First-principles data

Calculations on ordered Ba0.5Ca0.5Sb2 (space group Pm) (biaxially strained by +0.8% in the (001) plane) with GGA-PBE yield a strain energy of 0.705 meV/atom and an average in-plane normal stress (+ tensile, − compressive) of 0.429 GPa.
Calculations on ordered W0.5Mo0.5O3 (space group P4mm) (+1.5% biaxial strain parallel to (001), zero out-of-plane strain) with PET-MAD-S 1.6 (machine-learned potential) yield a strain energy of 8.443 meV/atom and an average in-plane normal stress (+ tensile, − compressive) of 6.274 GPa.
Calculations on CuIInP (space group I212121) (biaxially strained by +1.5% in the (100) plane) with PET-OMat-S (machine-learned potential) yield a strain energy of 1.700 meV/atom and an average in-plane normal stress (+ tensile, − compressive) of 0.648 GPa.
With PBE+D3(BJ), we obtain for ordered Hf0.6Zr0.4Se2 (space group P-3m1) (biaxially strained by +0.5% in the (0001) plane) a strain energy of 0.532 meV/atom and an average in-plane normal stress (+ tensile, − compressive) of 0.685 GPa.
With Stillinger-Weber (force field), we obtain for zinc blende HgSe (biaxially strained by +1.2% in the (111) plane) a strain energy of 2.141 meV/atom and an average in-plane normal stress (+ tensile, − compressive) of 1.006 GPa.
With GGA-PBEsol, we obtain for O5TaV (space group P21/m) (biaxially strained by -1.2% in the (001) plane) a strain energy of 3.068 meV/atom and an average in-plane normal stress (+ tensile, − compressive) of -3.224 GPa.
Calculations on Co2FePd (space group I4/mmm) (biaxially strained by -1.2% in the (001) plane) with CHGNet 0.3.0 (machine-learned potential) yield a strain energy of 0.081 meV/atom and an average in-plane normal stress (+ tensile, − compressive) of -0.213 GPa.
With GGA-PBEsol, we obtain for CaINNa2 (space group P4/mmm) (uniaxial ε_[100] = +3%, ε_⊥ = 0) (remark: doubtful: it includes the strain energy of another functional's geometry) a strain energy of 8.573 meV/atom.
With MACE-MPA-0 (machine-learned potential), we obtain for a sheet of OZn (under an in-plane biaxial strain of +1.5%) a strain energy of 8.672 meV/atom and an average in-plane stress σ_2D (+ tensile, − compressive) of 2.151 N/m.
With rev-vdW-DF2, we obtain for Tl2SiF6 (space group Fm-3m) (-3% biaxial strain in the (111) plane, other dimensions held) a strain energy of 5.952 meV/atom and an average in-plane normal stress (+ tensile, − compressive) of -2.063 GPa.
Calculations on N2SiZn (space group P3m1) (biaxially strained by +1.2% in the (0001) plane) with PET-OMAD-S (machine-learned potential) yield a strain energy of 3.844 meV/atom and an average in-plane normal stress (+ tensile, − compressive) of 4.915 GPa.
With GFN1-xTB (tight binding), we obtain for ordered Ge0.8Si0.2 (space group Imma) (+3% biaxial strain parallel to (001), zero out-of-plane strain) a strain energy of 19.80 meV/atom and an average in-plane normal stress (+ tensile, − compressive) of 4.045 GPa.